Simulation summary

We ran DFT (PBEsol) on Ag2SnSe2Te [Cmc21, orthorhombic] (remark: doubtful) and found that its κ_l,avg (300 K) is 0.613 W/m·K and its isotropic average of the lattice thermal conductivity tensor at 300 K in the absence of isotopic disorder is 0.614 W/m·K.

When Mg2PbGeAs4 [I-4] is calculated with mBJ+SOC, the CBM effective mass is 0.11 mₑ.

When Sn3GeS8 [C2, monoclinic] is calculated with DFT-LDA (remark: doubtful: it relaxed to a cell whose proportions differ from the given one's by over 8%), the bulk modulus is 24 GPa.

When CrNi2Ag [P4/mmm] (at 5 GPa) is calculated with DFT-LDA, the density of electronic states g(E) within roughly 0.2 eV on either side of the Fermi level is 0.862 states/eV per atom and the mean Fermi velocity ⟨v_F⟩ is 3.423 10⁵ m/s.